Y2TaN3O (Immm) was studied in HSE06 hybrid DFT, where its longest distance from Y to its first shell of neighbours equals 2.181 Å.

yttrium orthochromite (Pnma, no. 62) (+0.8% [100] uniaxial strain) was studied in r2SCAN meta-GGA (remark: not the ground state), where its longest distance from Y to its first shell of neighbours equals 2.648 Å and its mean transverse strain equals -0.268 %.

Within GGA-PBEsol, SmYCo (Immm, no. 71) ((100) in-plane biaxial strain of -0.5%) (remark: doubtful) is found to have a longest distance from Y to its first shell of neighbours of 2.754 Å and a strain normal to the (100) plane of 0.336 %.

Within r2SCAN meta-GGA, Y$_{4}$Sb$_{3}$S (Pmm2, no. 25) ((100) in-plane biaxial strain of +1%) is found to have a longest distance from Y to its first shell of neighbours of 3.150 Å and a strain normal to the (100) plane of -0.804 %.

Within r2SCAN meta-GGA, Mg$_{3}$Y$_{2}$Co$_{2}$ (C2/m, no. 12) ((010) in-plane biaxial strain of +4.5%) is found to have a longest distance from Y to its first shell of neighbours of 3.902 Å and a strain normal to the (010) plane of -5.297 %.

La$_{2}$Y$_{3}$PdPt (P$\bar{1}$, no. 2) ((001) in-plane biaxial strain of +1.5%) was studied in r2SCAN meta-GGA, where its longest distance from Y to its first shell of neighbours equals 2.982 Å and its strain normal to the (001) plane equals -1.651 %.

Within r2SCAN meta-GGA, Y$_{2}$In$_{4}$O$_{9}$ (Cm, no. 8) ((001) in-plane biaxial strain of +1%) is found to have a longest distance from Y to its first shell of neighbours of 2.527 Å and a strain normal to the (001) plane of -0.738 %.

Within r2SCAN meta-GGA, Y$_{4}$SnTe$_{4}$ (C2/m, no. 12) ((100) in-plane biaxial strain of +0.75%) is found to have a longest distance from Y to its first shell of neighbours of 3.160 Å and a strain normal to the (100) plane of -0.522 %.

Within HSE06 hybrid DFT, YHfNO2 (I212121) (at 20 GPa) is found to have a longest distance from Y to its first shell of neighbours of 2.319 Å and a change in volume of -8.251 %.

Within r2SCAN meta-GGA, YHfFe$_{2}$CGe$_{2}$ (Cm, no. 8) (under 7.5 GPa) is found to have a longest distance from Y to its first shell of neighbours of 2.540 Å and a change in volume of -4.321 %.

LaY$_{5}$Sc$_{2}$O$_{12}$ (P1, no. 1) (under 6 GPa) was studied in r2SCAN meta-GGA, where its longest distance from Y to its first shell of neighbours equals 2.336 Å and its change in volume equals -3.648 %.

Within HSE06 hybrid DFT, Sr$_{2}$YBiO$_{2}$Te$_{3}$ (Cm, no. 8) ((001) in-plane biaxial strain of -1.2%) is found to have a longest distance from Y to its first shell of neighbours of 2.030 Å and a strain normal to the (001) plane of 0.612 %.

Y$_{3}$Ru$_{2}$Zn$_{4}$ (C2/m, no. 12) ((001) in-plane biaxial strain of +3%) was studied in r2SCAN meta-GGA, where its longest distance from Y to its first shell of neighbours equals 3.874 Å and its strain normal to the (001) plane equals -2.987 %.

Within r2SCAN meta-GGA, SrYAgSe$_{3}$ (Cmcm, no. 63) ((100) in-plane biaxial strain of +0.5%) is found to have a longest distance from Y to its first shell of neighbours of 2.960 Å and a strain normal to the (100) plane of -0.273 %.

YZnGa (Imm2, no. 44) (-3% [001] uniaxial strain) was studied in GGA-PBEsol, where its longest distance from Y to its first shell of neighbours equals 3.599 Å and its mean transverse strain equals 0.774 %.